At the GGA-PBEsol level, the (110) surface of Pd$_2$TiZn [P4/mmm] (4.6 Å film) shows a work function φ of 4.5 eV.